Simulation summary

We ran r2SCAN+SOC on HfVS3Te (P3m1) and found that its magnetic moment is 0.22 μB per atom.